## gas-phase reaction WF4 → WF3 + F
optB88-vdW//PBE0-D3(BJ) results
ΔH_298K of reaction: 563.3 kJ/mol